Calculated properties

Task: estimate the r²SCAN result for the AgPd(SO₄)₂ (100) surface (C2/m) (outermost layer O, subsurface O and S).
Answer: surface energy 0.3 J/m²

Q: What does HSE give for hafnium-site scandium complexed with hafnium-site strontium in polar orthorhombic HfO₂ (Pca2₁) (remark: the host may rearrange around Sc_Hf–Sr_Hf(+2); the host may rearrange around Sc_Hf–Sr_Hf(+1))?
A: The transition level above valence band (+2/+1) is 0.37 eV and the transition level below conduction band (+2/+1) is 5.71 eV.

Q: What does r²SCAN give for the Ba₃Sc₂HfO₉ (0001) surface (P3̄m1) (outermost layer Sc, subsurface BaO₃)?
A: The work function is 2.6 eV.

Task: estimate the r²SCAN result for an excess electron self-trapped as a small polaron in K₂ZrSi₃O₉ (P6₃/m).
Answer: trapping energy 0.80 eV, level below conduction band 2.19 eV, distortion energy 1.39 eV and hopping barrier 0.31 eV

Q: What does HSE give for sulfur-site fluorine in Tb₃CuSnS₇ (P6₃) (Wyckoff position 6c at (0.12, 0.26, 0.58)) (remark: 4f levels left out)?
A: The transition level above valence band (+1/-1) is 2.00 eV and the transition level below conduction band (+1/-1) is 0.56 eV.

Q: What does r²SCAN give for the LaInO₃ (213̄0) surface (P6₃cm) (outermost layer a half-occupied layer of O, subsurface 0.5 In (out of LaInO), a half-occupied layer of O, LaIn₀.₅O₂ (out of LaInO₃) and LaInO₃, from the bulk band edges)?
A: The electron affinity is 3.0 eV.

Q: What does HSE give for germanium at a substitutional site complexed with germanium at a substitutional site in diamond (C)?
A: The binding energy (positive if they attract) (Ge_C(0) + Ge_C(0) + h⁺ → Ge_C–Ge_C(+1)) is -2.18 eV and the binding energy (positive if they attract) (Ge_C(0) + Ge_C(0) → Ge_C–Ge_C(0)) is -2.74 eV.

Task: estimate the r²SCAN+U result for the trirutile Ta₂VO₆ (110) surface (outermost layer 2 O, subsurface O).
Answer: surface energy 1.2 J/m²

Task: estimate the r²SCAN result for the (100) surface of CuNb13O33 (C2/m) (ending in half a plane of O over Nb, O, half a plane of O, NbO, O, half a plane of O and NbO2).
Answer: surface energy 1.0 J/m²

Q: What does r²SCAN with HSE06 band edges give for the oxygen self-interstitial in LuBiO₃ (Pnma) (defect formation energy minimized over growth conditions) (remark: further charges may be stable)?
A: The formation energy with Fermi level at valence band top (charge 0) is 2.14 eV and the formation energy with Fermi level at valence band top (charge -2) is 4.01 eV.

Q: What does r²SCAN+U+rVV10 give for the Cs₂MnBr₄ (001) surface (Pnma) (outermost layer Cs, subsurface 2 Br)?
A: The surface energy is 0.1 J/m².

Task: estimate the r²SCAN result for the Ba₃Ga₁₀GeO₂₀ (010) surface (C2/m) (outermost layer 2 O, subsurface 2 Ga).
Answer: outer atoms move out from slab middle (O) 0.06 Å

Q: What does r²SCAN with HSE06 band edges give for lanthanum-site zirconium in LaPdSbO₆ (P312) (chemical potentials set by the host's decomposition products) (remark: further charges may be stable)?
A: The formation energy with Fermi level in mid gap is 1.68 eV.

Q: What does r²SCAN give for a random alloy of Ti2In0.25Al0.75N (P63/mmc)?
A: The mixing energy is 5.2 meV/atom, the interaction parameter is 0.112 eV per shared site, the density is 4.93 g/cm³ and the volume above Vegard's law is 0.1 %.

Q: What does r²SCAN give for the Ba₂Fe₂N₃ (110) surface (Cmce) (outermost layer N, subsurface Ba)?
A: The work function is 2.5 eV.

Q: What does r²SCAN+rVV10 with HSE06 band edges give for chlorine-site oxygen in LiNb₆Cl₁₉ (Pmma) (4j site at (0.05, 0.5, 0.34), most favorable growth conditions for the defect)?
A: The formation energy with Fermi level at valence band top (charge +1) is 0.97 eV, the formation energy with Fermi level at valence band top (charge 0) is 1.23 eV and the formation energy with Fermi level at valence band top (charge -1) is 2.35 eV.

Task: estimate the r²SCAN result for the La₂Au₄Zn₃Al (112) surface (P4̄m2) (outermost layer AuZn, subsurface La₂Au₂ZnAl).
Answer: outer atoms move out from slab middle (Zn) -0.04 Å and outer atoms move out from slab middle (Au) -0.42 Å

Q: What does HSE give for the Ag₂F₅ (11̄0) surface (P1̄) (outermost layer F, subsurface F and Ag₂F₂, from the bulk band edges)?
A: The ionization energy is 9.1 eV.

Task: estimate the r²SCAN with HSE06 band edges result for interstitial Ag in Ag4P2S7 (C2/c).
Answer: zero phonon line (hole capture at charge -1) 1.62 eV, relaxation energy (hole capture at charge -1) 0.54 eV, mean phonon energy (hole capture at charge -1) 26 meV, lower bound on the Huang Rhys factor (hole capture at charge -1) 20.5, classical barrier to nonradiative capture (hole capture at charge -1) 0.54 eV and emission peak if radiative (hole capture at charge -1) 1.08 eV

Q: What does r²SCAN+rVV10 with HSE06 band edges give for Zr on Ac's site in AcCl3 (P63/m)?
A: The emission width at 300 K (hole capture at charge 0) is 0.50 eV.

Q: What does HSE give for tungsten-site niobium complexed with a tungsten vacancy in 2H-WSe₂?
A: The binding energy (positive if they attract) (Nb_W(-1) + v_W(0) + h⁺ → Nb_W–v_W(0)) is 0.59 eV, the binding energy (positive if they attract) (Nb_W(-1) + v_W(0) → Nb_W–v_W(-1)) is 0.27 eV, the binding energy (positive if they attract) (Nb_W(-1) + v_W(-1) → Nb_W–v_W(-2)) is -0.15 eV and the binding energy (positive if they attract) (Nb_W(-1) + v_W(-2) → Nb_W–v_W(-3)) is -0.51 eV.

Task: estimate the r²SCAN with HSE06 band edges result for an oxygen vacancy in AgZnPO₄ (P2₁) (crystallographic site 2a located at 0.23, 0.17, 0.68) (remark: further charges may be stable).
Answer: zero phonon line (electron capture at charge +2) 2.23 eV, relaxation energy (electron capture at charge +2) 1.26 eV, mean phonon energy (electron capture at charge +2) 48 meV, classical barrier to nonradiative capture (electron capture at charge +2) 0.19 eV, emission peak if radiative (electron capture at charge +2) 0.98 eV and emission width at 300 K (electron capture at charge +2) 0.68 eV

Q: What does r²SCAN with HSE06 band edges give for a bromine vacancy in Li₆NBr₃ (Ibca) (Wyckoff 8d, x = 0.25, y = 0.23, z = 0)?
A: The emission width at 300 K (hole capture at charge 0) is 0.54 eV.

Task: estimate the r²SCAN+rVV10 with HSE06 band edges result for Er on Pb's site in rock-salt PbSe (Fm-3m) (in the growth that favours it most) (remark: further charges may be stable).
Answer: formation energy with Fermi level in mid gap -0.32 eV